* TlInS2 (R-3m): r²SCAN heat capacity per unit mass at constant volume and 298 K 0.247 J/(g K)